DFT results

At the BLYP level, InIrNiSc [F-43m] shows a volume per atom of 17.0 Å³/atom.

At the TPSS level, Nb2TaW3 [P4/mmm] shows a volume per atom of 16.8 Å³/atom.

At the GGA-PBEsol level, stannite Cu2GeHgS4 [I-42m] (-2.25% [110] uniaxial strain, lateral dimensions fixed) (remark: doubtful: the gap is so narrow that the bands may be crossed or inverted) shows a calculated band gap Eg of 0.09 eV. In the lab, unstrained Cu2GeHgS4 (high-temperature orthorhombic, Pmn21) shows a band gap of 1.6 eV.

At the MACE-MPA-0 (machine-learned potential) level, MgCdVO4 [Cm] shows a Hill-averaged shear modulus GH of 40.72 GPa, a Hill-averaged Young's modulus of 108.8 GPa, a max. Γ phonon freq. (computed cell) of 688.9 1/cm, a Poisson's ratio (Hill) of 0.336, a polycrystalline longitudinal sound velocity of 5.980 km s⁻¹ and a shear sound speed (polycrystalline) of 2.974 km s⁻¹.

At the GGA-PBEsol level, AgLiMg2 [Fm-3m] shows a near-Fermi-level density of states (DOS, window half-width ≈ 0.2 eV) of 0.340 states/eV per atom, an average band velocity magnitude at EF of 10.22 10⁵ m/s, an isotropically averaged Drude plasma energy of 7.491 eV and a direction-averaged ρλ of 9.559 10⁻¹⁶ Ω m².

At the r²SCAN level, As3GaIn4Sb2 [R3m] (+1% (11-20) biaxial strain) (remark: without LO-TO splitting) shows a highest Γ-point phonon frequency of 218 1/cm.

According to GGA-PBEsol, NiPtSi [P4/nmm] (remark: without LO-TO splitting) has a highest Γ-point phonon frequency of 455 1/cm.

According to LDA, Ge2NiPtZr2 [R3m] has an electron effective mass of 1.37 m₀.

At the r²SCAN level, CO2Ti6 [P-31m] shows a near-Fermi-level density of states (DOS, window half-width ≈ 0.2 eV) of 0.748 states/eV per atom.

At the PET-OMat-S (machine-learned potential) level, NiSi [Pmmn] (+2.25% [001]/[010] shear strain) shows a total energy per atom referenced to zero strain of 2.066 meV per atom and a shear stress component of 2.581 GPa.

According to DD-RSH-CAM, HfMgO5Si [C2/c] has a calculated lowest direct bandgap of 8.419 eV.

At the LDA level, Cl4Cs2Yb [I4/mmm] (remark: without LO-TO splitting) shows a highest Γ-point phonon frequency of 281 1/cm.